- monoclinic HfO<sub>2</sub>, interstitial B, charge -2, spin 1/2, about C1 symmetry, nucleus: Hf with 7 O at 2.03 to 2.29 Å and 1 B at 2.55 Å, 2.55 Å from the atom with the most spin: r2SCAN on HSE06 geometries (remark: hardly checked against measurements for such a metal; this charge is never the stable one; the orbital term is left out, and may be large; the isotropic part lacks core polarization) isotropic ¹⁷⁷Hf hyperfine coupling a -10.3 MHz, axial ¹⁷⁷Hf hyperfine coupling b (A∥ = a + 2b) 3.74 MHz
- Hf1 O4 Zr1 (No. 7), H–vacancy complex (H<sub>i</sub>–V<sub>O</sub>), polar orthorhombic phase, Hf and Zr in alternate (001) planes, charge -2, spin 1/2, on the O site with 1 Hf and 2 Zr at a mean 2.11 Å, about C1 symmetry, nucleus: Hf with 1 H at 2.02 Å and 6 O at 2.03 to 2.19 Å, 3.7 Å from the atom with the most spin: PBEsol on HSE06 geometries (remark: hardly checked against measurements for such a metal; the isotropic part lacks core polarization) isotropic ¹⁷⁷Hf hyperfine coupling a 15.9 MHz, axial ¹⁷⁷Hf hyperfine coupling b (A∥ = a + 2b) 1.41 MHz